Calculated properties

Meep, on r²SCAN with the gap of HSE06 predicts that Cr<sub>2</sub>F<sub>5</sub> [C2/c, No. 15] has a wire-grid polarizer extinction ratio at 365 nm of 1.7 dB and a WGP transmittance at 365 nm of 86 %.
Boltzmann equation in r²SCAN+rVV10 predicts that LiGdCl4 [I41/a] has a proportion of κ<sub>L</sub> due to wave-like phonon tunnelling at 300 K (Boltzmann equation, r2SCAN) of 15.08 % and a mean phonon Γ/ω at 300 K (r2SCAN BTE) of 4.24 %.
DFT (r2SCAN) predicts that the (01-15) surface of ferroelectric LiO<sub>3</sub>Ta [R3c, No. 161] has an E<sub>surf</sub> of 1.37 J/m^2.
DFT (r2SCAN) predicts that HgZn2Te3 [Cc] has a κ<sub>L</sub> along the highest-κ direction at 300 K (r2SCAN, BTE) of 1.89 W/(m K).